DFT results

[PET-OMat-S (machine-learned potential)] LiFeHfSnO6 in R3 (remark: not the ground state): G_VRH = 66.00 GPa, Hill-averaged Young's modulus = 169.8 GPa, C11 = 240.9 GPa, C12 = 103.1 GPa, C13 = 73.64 GPa, C33 = 213.7 GPa